Simulation summary

DFT-HSE06 gives rhombohedral Ga₂InAlS₆ (space group R3, no. 146) (remark: doubtful: it includes the strain energy of another functional's geometry) an energy of mixing ΔE_mix (reference states: InGaS₃ and AlGaS₃, both in space group R3c) of 1.628 meV/atom.